{"compound": "Au1 Co2 Zr5", "space_group": "I4/mcm", "method": "r2SCAN", "sizes of spin moments (with spin-orbit coupling, Co) [μB]": 0.61}
{"compound": "O7 Si2 Ti1 Y1", "space_group": "C2", "method": "r2SCAN+U", "bulk over shear modulus": 2.39, "longitudinal sound speed [km/s]": 7.96, "transverse sound speed [km/s]": 4.13, "mean sound speed [km/s]": 4.62, "Debye temperature [K]": 603, "minimum lattice thermal conductivity [W/(m K)]": 1.7}
{"compound": "In5 Rh6 Sc1", "space_group": "Cmmm", "method": "r2SCAN", "nearest neighbours (Rh–In) [Å]": 2.76, "nearest neighbours (Sc–Rh) [Å]": 2.78}
{"compound": "Ag3 Au1 Zr4", "space_group": "P4mm", "method": "r2SCAN", "reflectance (450 nm) [%]": 63, "reflectance (550 nm) [%]": 56, "reflectance (633 nm) [%]": 54, "reflectance (650 nm) [%]": 54}